{"formula": "isolated S⁰–Nb⁰ atom pair", "case": "lowest electronic state found, relative to the separate atoms", "xc": "scalar-relativistic MP2", "remark": "not checked against measurements", "V(r = 0.6 Å) [eV]": 702.9, "V(r = 0.7 Å) [eV]": 435.7, "V(r = 0.8 Å) [eV]": 279.3, "V(r = 0.9 Å) [eV]": 178.7, "V(r = 1 Å) [eV]": 112.7, "V(r = 1.1 Å) [eV]": 71.03}
{"formula": "a-Si3N4 surface bearing 4.3 NH2 groups and 4.3 NH groups per nm²", "case": "reaction N-H* + Ru(EtCp)2 → N-Ru(EtCp)* + EtCpH (Ru(EtCp)2 = bis(ethylcyclopentadienyl)ruthenium) at a full inhibitor layer of 2,2,6,6-tetramethyl-3,5-heptanedione (enol) (bound by Hthd + NH2* → C11H19O2* + NH3; 1.7 per nm²), 1.16 nm² cell, gas at 10 Pa", "xc": "transition-state theory on rev-vdW-DF2//r2SCAN+rVV10", "remark": "not checked against measurements; from a constrained structure, not a true saddle; its edge-sharing tetrahedra may be unusually reactive; one patch of a glass that a learned potential made; the slab has a lower form; with estimated vibrations", "k_B T² d ln k/dT for the reaction from the adsorbed state at 250 °C [eV]": 8.23, "lg(k/s⁻¹) for the reaction starting from the adsorbed state, 250 °C": -66.4, "decadic logarithm of the reaction probability per incident molecule at 250 °C": -78.7}